Compound	Space group	Case	Theory	Remark	Result
Li5PTe	P4/mmm	-	MACE-MPA-0 (machine-learned potential)	-	bulk modulus 40 GPa
CsCuZnSe2	Cmme	-	HSE	-	heat of formation -0.9 eV/atom
Sr3Ag4Si2	C2/m, no. 12	-	optB88-vdW	-	electronic density of states near the Fermi level (within about 0.2 eV) 0.486 states/eV per atom
La2Cu2Au3	C2/m, no. 12	at 1 GPa	GGA-PBEsol	-	electronic density of states near the Fermi level (within about 0.2 eV) 0.600 states/eV per atom
AuNi4In	Cmmm	-	PET-OMat-S (machine-learned potential)	-	polycrystalline shear modulus in the Voigt-Reuss-Hill approximation 41.00 GPa; modulus of elasticity (Hill average) 113.2 GPa; Voigt-Reuss-Hill Poisson ratio ν_VRH 0.381; polycrystalline longitudinal sound velocity 4.349 km s⁻¹; speed of sound (shear waves, polycrystal) 1.908 km s⁻¹; Debye characteristic temperature from elastic data 269.8 K
Hg2Zn2S3Te	R3m	-1% biaxial strain in the (11-20) plane	Stillinger-Weber (force field)	-	E(ε) − E(0) 1.742 meV/atom; half-trace of the in-plane stress tensor (compression negative) -1.179 GPa
Ba2SrScO6	Fm-3m, no. 225	-	PET-OMat-S (machine-learned potential)	-	lowest optical phonon frequency at Γ (imaginary shown as negative) -139.0 cm⁻¹
cesium sodium scandium chloride double perovskite	Fm-3m, no. 225	-	GGA-PBEsol	doubtful: the result may have an error that comes from the set-up or the analysis	CBM effective mass 2.71 m_0
In4AlPSb4	R3m, no. 160	-	PET-OMat-S (machine-learned potential)	-	bulk modulus 41 GPa
Cr2FeCo9N3	P-3m1, no. 164	-	GGA-PBEsol	-	volume 10 A^3/atom
BeHg3S4	P-43m, no. 215	+2.4% equibiaxial strain in (001)	M06-SX	-	computed energy band gap 1.5 eV
Ta3W2	I4/mmm, no. 139	-	HSE	-	volume 17 A^3/atom
Ba2CdSe2F2	P-4m2, no. 115	+3.6% shear, axes [100] and [001]	Hartree-Fock	-	photon energy at which the absorption coefficient reaches 10 μm⁻¹ 9.714 eV; reflectance (589 nm) 6.859 %; refractive index at a wavelength of 589 nm 1.710; extinction coefficient at 589 nm 0.000; refractive index at a wavelength of 193 nm 1.848; extinction coefficient at 193 nm 0.000
GaInS2	R-3m, no. 166	-	PET-MAD-S 1.6 (machine-learned potential)	-	heat of formation -0.6 eV/atom
Mg4ZnS5	R3m, no. 160	-0.75% [11-20] uniaxial strain	SevenNet-l3i5 (machine-learned potential)	-	E(ε) − E(0) 0.239 meV/atom; uniaxial tensile stress (negative in compression) -0.455 GPa
Cu2SiSeS2	Cc	-	SOGGA	-	directionally averaged hole effective mass (harmonic mean) 0.397 m_0